* W [Im3̄m, #229], Cu replacing W at the coherent twin interface with (112) twin plane: RPBE on r²SCAN geometries (remark: not checked against measurements) segregation energy (on the site nearest the fault plane, negative if bound) 0.028 eV, segregation energy (on the lowest site near the fault, negative if bound) -0.460 eV
* diamond cubic Si, Alᵢ, charge +1, atom: Al with 10 Si at 2.48 to 2.77 Å, part of the defect: PBEsol ΔSCF on r²SCAN geometries (remark: such values missed their lab check, which had only other elements; one k-point can split like atoms by about 0.3 eV) core-level Al 2p binding-energy shift (relative to Al on Si's site at charge -1) 1.89 eV
* polar orthorhombic (Pca21) Hf₀.₅Zr₀.₅O₂ with Ce on 6.25% of the cation sites, (111) film, in-plane biaxial strain 0%, a single quasi-random Hf₁₅Zr₁₅Ce₂O₆₄ configuration, best (lowest) unconstrained path found for reversing P in 32 f.u.: HSE06 on r²SCAN+rVV10 geometries theoretical band gap (at the transition state) 4.10 eV
* free pair of neutral sodium and hafnium atoms, lowest-lying state found, central collision (b = 0), energy in the centre-of-mass frame: scalar-relativistic PBE0 (remark: not checked against measurements) distance of closest approach (at 300 eV) 0.734 Å, distance of closest approach (at 1000 eV) 0.522 Å, distance of closest approach (at 3000 eV) 0.3586 Å
* polar orthorhombic (Pca21) Hf₀.₅Zr₀.₅O₂ with Ge on 6.25% of the cation sites, epitaxially strained to the (001) plane of the polar phase at -1% biaxial strain, in its own lowest-energy orientation, single Hf₁₅Zr₁₅Ge₂O₆₄ SQS: r²SCAN+rVV10 (remark: not checked against measurements) energy relative to the polar Pca21 film 0.0 meV per formula unit
* Ta(110)/Cu(111) bcc/fcc interface, layers listed bottom to top, 10:14 commensurate supercell, up to 1.6% strain, close-packed directions misaligned by 9° between successive crystals: LAK + Landauer transport (remark: the same calculation in r2SCAN missed its lab check; an idealized interface) specific resistance 1.02 fΩ m², mean electron reflection probability (incident from the lower Ta) 65.6 %, mean electron reflection probability (incident from the upper Cu) 49.6 %, Landauer conductance per area 0.5629 ×10¹⁵ S/m²
* amorphous In-Ga-Zn oxide (In:Ga:Zn = 1:1:4), O atom (bonded to 1 In and 3 Zn at 1.97 to 2.17 Å), defect-free, quenched sample 2: r2SCAN (remark: such values missed their lab check; a learned potential made the glass) quadrupole coupling C_Q of ¹⁷O -1.25 MHz, field-gradient asymmetry η 0.22
* clean AlN(101̄0) surface after uptake of 6.5 F atoms/nm², lateral cell area of 0.93 nm²: r²SCAN+rVV10 (remark: a rebuilt layer, which a real surface needn't reach) number of broken back bonds in the cell 7
* the reaction AlH3Cl* → AlH3* + Cl* on Al/Rh-terminated RhAl(110): harmonic transition-state theory on r²SCAN+rVV10//rev-vdW-DF2 (remark: the same calculation in rev-vdW-DF2 missed its lab check on barriers) log10 of the forward rate constant in s⁻¹ (200 °C) 7.6, log10 of the forward rate constant in s⁻¹ (300 °C) 8.6, log10 of the forward rate constant in s⁻¹ (400 °C) 9.2, log10 of the backward rate constant in s⁻¹ (300 °C, per site at unit coverages) 9.1
* amorphous HfO2 with 6.7 OH per nm², reaction OH* + CF3C2H4SH → C3H4F3S* + H2O, 1.19 nm² cell, gas at 10 Pa: transition-state theory on optB88-vdW//r²SCAN+rVV10 (remark: r2SCAN+rVV10 missed its lab check on sticking probabilities; one patch of a glass that a learned potential made; the product can fall back, so it assumes a further step that takes 1 s; with estimated vibrations) log10 of the net rate per site in s⁻¹, ignoring competing reactions (150 °C) -3.7, log10 of the net rate per site in s⁻¹, ignoring competing reactions (250 °C) -3.5, log10 of the net rate per site in s⁻¹, ignoring competing reactions (350 °C) -2.5, log10 of the net rate per site in s⁻¹, ignoring competing reactions (450 °C) -1.8
* monoclinic ZrO₂, C_Zr, uncharged, C shifted off its lattice site, akin to an interstitial next to a vacancy, 1E20 defects per cm³, mean over directions: r²SCAN + T-matrix and Boltzmann transport (remark: this method missed its lab check; the host's anharmonic force constants fit less well than usual) lattice thermal conductivity at 300 K (free paths limited by boundaries to 20 nm) 4.21 W/(m K), lattice thermal conductivity at 300 K (free paths limited by boundaries to 100 nm) 5.79 W/(m K), lattice thermal conductivity at 300 K (free paths limited by boundaries to 1000 nm) 7.44 W/(m K)
* CNC(CH₂)NC* → CH₂CNC* + CN* on Co/Si-terminated CoSi(100): RPBE//rev-vdW-DF2 (remark: not checked against measurements) reaction energy (each species adsorbed separately) 0.25 eV